| Formula | Symmetry | Case | Method | Remark | Result |
|---|---|---|---|---|---|
| TiVTe4 | P2/m | sheet, 1 layer | LDA (VWN) | - | density of states within about 0.2 eV of the Fermi level 0.696 states/eV per atom; spin polarisation near the Fermi level 26.49 %; largest spin moment on one atom 0.917 μB |
| Co2 Ge2 La1 | No. 139 | - | DFT-LDA | - | density of states within about 0.2 eV of the Fermi level 0.956 states/eV per atom |
| (110)-oriented Ge4 Sc1 V1 surface | No. 22 | 4.4 Å thick | DFT-LDA | - | density of states within about 0.2 eV of the Fermi level 0.655 states/eV per atom |
| (001)-oriented Pd1 Th1 surface | No. 62 | 5.8 Å thick | r2SCAN meta-GGA | - | density of states within about 0.2 eV of the Fermi level 1.383 states/eV per atom |
| (11$\bar{2}$0)-oriented C2 Sc1 Ta1 surface | No. 166 | 7.9 Å thick | DFT (PBEsol) | - | density of states within about 0.2 eV of the Fermi level 0.346 states/eV per atom |
| (110)-oriented bcc Fe surface | No. 229 | 11.8 Å thick | DFT (PBEsol) | - | density of states within about 0.2 eV of the Fermi level 1.056 states/eV per atom; spin polarisation near the Fermi level 23.93 %; largest spin moment on one atom 2.423 μB |
| AuCu2 | P-3m1 | (11-20) surface, 6.8 Å film | DFT-LDA | - | density of states within about 0.2 eV of the Fermi level 0.280 states/eV per atom |
| rock-salt TiN | Fm-3m | (110) surface, 4.5 Å film | r2SCAN meta-GGA | - | density of states within about 0.2 eV of the Fermi level 0.488 states/eV per atom |
| (0001)-oriented Ag surface | No. 166 | 7.0 Å thick | revPBE | doubtful | density of states within about 0.2 eV of the Fermi level 0.303 states/eV per atom |
| (001)-oriented rock-salt NbC surface | - | 13.4 Å thick | DFT (PBEsol) | - | density of states within about 0.2 eV of the Fermi level 0.339 states/eV per atom |
| alpha-TiCl3 | R-3 | - | optB88-vdW | - | density of states within about 0.2 eV of the Fermi level 0.713 states/eV per atom; spin polarisation near the Fermi level 99.99 %; largest spin moment on one atom 0.927 μB |
| Ni4 Ti1 W1 | No. 12 | - | DFT (PBEsol) | - | density of states within about 0.2 eV of the Fermi level 0.612 states/eV per atom |
| 1T-NiTe2 | P-3m1 | (10-11) surface, 11.1 Å film | MS2 | - | density of states within about 0.2 eV of the Fermi level 0.459 states/eV per atom |
| (100)-oriented Au2 In1 Sn1 surface | No. 31 | 8.1 Å thick | DFT (PBE) | doubtful | density of states within about 0.2 eV of the Fermi level 0.339 states/eV per atom |
| (001)-oriented Al2 Ga1 surface | No. 71 | 17.4 Å thick | revPBE | - | density of states within about 0.2 eV of the Fermi level 0.465 states/eV per atom |
| Al1 Lu1 Mg1 Y1 | No. 216 | - | DFT (PBE) | - | density of states within about 0.2 eV of the Fermi level 0.561 states/eV per atom; mean Fermi velocity 3.960 10⁵ m/s |
| (110)-oriented Al2 Co1 Cu1 surface | No. 123 | 10.1 Å thick | r2SCAN meta-GGA | - | density of states within about 0.2 eV of the Fermi level 0.333 states/eV per atom; largest spin moment on one atom 1.261 μB |
| (010)-oriented ordered W$_{0.6}$Mo$_{0.4}$ surface | No. 69 | 4.5 Å thick | optB88-vdW | - | density of states within about 0.2 eV of the Fermi level 0.924 states/eV per atom |
| (100)-oriented Mo5 Nb1 surface | No. 10 | 11.0 Å thick | DFT (PBE) | - | density of states within about 0.2 eV of the Fermi level 0.873 states/eV per atom |
| PtNiGeSi | P21/m | - | DFT (PBEsol) | - | density of states within about 0.2 eV of the Fermi level 0.371 states/eV per atom |
| Nb1 S2 Se2 W1 | No. 8 | atomically thin sheet, 1L | r2SCAN+rVV10 | - | density of states within about 0.2 eV of the Fermi level 0.591 states/eV per atom |
| (110)-oriented Mo1 Si4 Ti1 surface | No. 22 | 8.2 Å thick | RPBE | - | density of states within about 0.2 eV of the Fermi level 0.517 states/eV per atom |
| Ge1 S1 Se1 | No. 10 | - | DFT (PBEsol) | doubtful | density of states within about 0.2 eV of the Fermi level 0.143 states/eV per atom |
| Nb1 Se2 | No. 194 | - | rev-vdW-DF2 | - | density of states within about 0.2 eV of the Fermi level 0.923 states/eV per atom |